Ba3PdBi [P21/m]
functional: r2SCAN+rVV10
bulk resistivity times mean free path along the axis where the product is largest: 658 ×10⁻¹⁶ Ω m²

Sc4FeRh3 [I4/mmm]
functional: r2SCAN meta-GGA
bulk resistivity times mean free path along the axis where the product is largest: 24.2 ×10⁻¹⁶ Ω m²

Sc3PN [Cmcm]
functional: r2SCAN meta-GGA
bulk resistivity times mean free path along the axis where the product is largest: 64.9 ×10⁻¹⁶ Ω m²

CrNi5 [Amm2]
functional: r2SCAN meta-GGA
bulk resistivity times mean free path along the axis where the product is largest: 13.7 ×10⁻¹⁶ Ω m²
spin polarization of the current: 6 %

NaBaH [P4/nmm]
functional: r2SCAN+rVV10
bulk resistivity times mean free path along the axis where the product is largest: 74.9 ×10⁻¹⁶ Ω m²

Ca4AgZn [P4/mmm]
functional: r2SCAN meta-GGA
bulk resistivity times mean free path along the axis where the product is largest: 22.1 ×10⁻¹⁶ Ω m²

BaYAu [P4/nmm]
functional: r2SCAN meta-GGA
bulk resistivity times mean free path along the axis where the product is largest: 55.8 ×10⁻¹⁶ Ω m²

La2Ir [Cmc21]
functional: r2SCAN meta-GGA
bulk resistivity times mean free path along the axis where the product is largest: 54.0 ×10⁻¹⁶ Ω m²

Sr4Ag [Fdd2]
functional: r2SCAN meta-GGA
bulk resistivity times mean free path along the axis where the product is largest: 44.5 ×10⁻¹⁶ Ω m²
spin polarization of the current: -16 %

LaY3Ru [P-1]
functional: r2SCAN meta-GGA
bulk resistivity times mean free path along the axis where the product is largest: 51.5 ×10⁻¹⁶ Ω m²

Ca2LaPd [Cmcm]
functional: r2SCAN meta-GGA
bulk resistivity times mean free path along the axis where the product is largest: 53.8 ×10⁻¹⁶ Ω m²

Ba3Pd [Imm2]
functional: r2SCAN+rVV10
bulk resistivity times mean free path along the axis where the product is largest: 98.1 ×10⁻¹⁶ Ω m²
spin polarization of the current: -9 %

Sr2CaMg [Imm2]
functional: r2SCAN meta-GGA
bulk resistivity times mean free path along the axis where the product is largest: 34.8 ×10⁻¹⁶ Ω m²
spin polarization of the current: 4 %

BaSr2Ga2 [Cmc21]
functional: r2SCAN+rVV10
bulk resistivity times mean free path along the axis where the product is largest: 268 ×10⁻¹⁶ Ω m²

Ba2RhZn [P63/mmc]
functional: r2SCAN+rVV10
bulk resistivity times mean free path along the axis where the product is largest: 196 ×10⁻¹⁶ Ω m²

Ba4RhPt [C2/c]
functional: r2SCAN+rVV10
bulk resistivity times mean free path along the axis where the product is largest: 66.4 ×10⁻¹⁶ Ω m²

BaAl [R-3m]
functional: r2SCAN+rVV10
bulk resistivity times mean free path along the axis where the product is largest: 84.6 ×10⁻¹⁶ Ω m²

Fe5Al4Si [P4/mmm]
functional: r2SCAN meta-GGA
bulk resistivity times mean free path along the axis where the product is largest: 39.3 ×10⁻¹⁶ Ω m²
spin polarization of the current: 1 %

Ba2SrGa [P4/mmm]
functional: r2SCAN meta-GGA
bulk resistivity times mean free path along the axis where the product is largest: 649 ×10⁻¹⁶ Ω m²

Sr4Ca5Mg2 [P2/m]
functional: r2SCAN meta-GGA
bulk resistivity times mean free path along the axis where the product is largest: 83.8 ×10⁻¹⁶ Ω m²

LaYC [C2/m]
functional: r2SCAN+rVV10
bulk resistivity times mean free path along the axis where the product is largest: 78.4 ×10⁻¹⁶ Ω m²
spin polarization of the current: 16 %

BaCaGa [C2/m]
functional: r2SCAN meta-GGA
bulk resistivity times mean free path along the axis where the product is largest: 94.7 ×10⁻¹⁶ Ω m²

Ba8PtS3I4 [R-3m]
functional: r2SCAN+rVV10
bulk resistivity times mean free path along the axis where the product is largest: 188 ×10⁻¹⁶ Ω m²

Sr5Ag [C2/m]
functional: r2SCAN meta-GGA
bulk resistivity times mean free path along the axis where the product is largest: 59.2 ×10⁻¹⁶ Ω m²

La4Ag2C [C2/m]
functional: r2SCAN meta-GGA
bulk resistivity times mean free path along the axis where the product is largest: 41.0 ×10⁻¹⁶ Ω m²

Ca8ZnAl2 [C2/m]
functional: r2SCAN meta-GGA
bulk resistivity times mean free path along the axis where the product is largest: 240 ×10⁻¹⁶ Ω m²

Sr5Zn3 [P4/mmm]
functional: r2SCAN meta-GGA
bulk resistivity times mean free path along the axis where the product is largest: 49.9 ×10⁻¹⁶ Ω m²

BaSr3Zn2 [C2/m]
functional: r2SCAN meta-GGA
bulk resistivity times mean free path along the axis where the product is largest: 137 ×10⁻¹⁶ Ω m²
spin polarization of the current: -9 %

NiPt5Bi [P4/mmm]
functional: r2SCAN meta-GGA
bulk resistivity times mean free path along the axis where the product is largest: 18.4 ×10⁻¹⁶ Ω m²

Sc4MgC2Se [P-6m2]
functional: r2SCAN meta-GGA
bulk resistivity times mean free path along the axis where the product is largest: 914 ×10⁻¹⁶ Ω m²

MnAl3 [Pnma]
functional: r2SCAN meta-GGA
bulk resistivity times mean free path along the axis where the product is largest: 20.5 ×10⁻¹⁶ Ω m²
spin polarization of the current: 3 %

Sr8RhZn2 [C2/m]
functional: r2SCAN+rVV10
bulk resistivity times mean free path along the axis where the product is largest: 80.6 ×10⁻¹⁶ Ω m²